First-principles data

In$_{0.6875}$Ga$_{0.3125}$As$_{0.1875}$P$_{0.8125}$/In$_{0.4375}$Al$_{0.5625}$As heterojunction grown on InP(001)
functional: HSE06+SOC
conduction band offset (In$_{0.4375}$Al$_{0.5625}$As relative to In$_{0.6875}$Ga$_{0.3125}$As$_{0.1875}$P$_{0.8125}$): 0.326 eV
valence band offset (In$_{0.6875}$Ga$_{0.3125}$As$_{0.1875}$P$_{0.8125}$ relative to In$_{0.4375}$Al$_{0.5625}$As): 0.0183 eV
computed energy gap of In$_{0.6875}$Ga$_{0.3125}$As$_{0.1875}$P$_{0.8125}$: 1.18 eV
computed energy gap of In$_{0.4375}$Al$_{0.5625}$As: 1.53 eV

Pnma SrSnO3(001) on Fd-3m Ge(110), fit 2
functional: r²SCAN+rVV10 with HSE06 band edges
valence band offset (SrSnO$_3$ relative to Ge): -3.56 eV
conduction band offset (SrSnO$_3$ relative to Ge): -0.659 eV